First-principles data

- Cr3PtAu4 in No. 10, +2.4% uniaxial strain along [100], other dimensions held: GGA-PBEsol net magnetic moment 0.00 μB per atom
- Mn4CoGa in No. 12: GGA-PBEsol (remark: doubtful) net magnetic moment 0.43 μB per atom
- SrMnSb2 in No. 129, -0.75% biaxial strain in the (001) plane: TPSS net magnetic moment 0.00 μB per atom
- Sc2MnIr3 in No. 164: DFT-LDA net magnetic moment 0.72 μB per atom
- Fe2Pt3Ni3 in Cm: r²SCAN net magnetic moment 1.12 μB per atom
- HfZrMoTiO8 in P222, +1.6% uniaxial strain along [010], other dimensions held: r²SCAN net magnetic moment 0.17 μB per atom
- manganese aluminum in No. 123, +3% uniaxial strain along [110], other dimensions held: PBEsol+SOC net magnetic moment 1.15 μB per atom
- Gd3S2F4 in No. 139, +3% uniaxial strain along [001]: r²SCAN net magnetic moment 2.29 μB per atom
- FeCo3Ni12 in No. 123: GGA-PBEsol net magnetic moment 0.96 μB per atom
- CoRu2Sb in No. 225: WC net magnetic moment 0.66 μB per atom
- V2TeSe6 in No. 162, on the lattice of Sn2TeSe6: DFT-LDA net magnetic moment 0.23 μB per atom
- PuPd in No. 62: BEEF-vdW net magnetic moment 2.89 μB per atom
- Mn3Al5 in No. 123: rMS-RPBEl net magnetic moment 0.49 μB per atom
- YFeTl5 in I4/mmm: AM05 net magnetic moment 0.00 μB per atom
- Ni2CoAgIn2 in Amm2: GGA-PBEsol net magnetic moment 0.35 μB per atom
- CoNiCl6 in No. 160: rev-vdW-DF2 net magnetic moment 0.12 μB per atom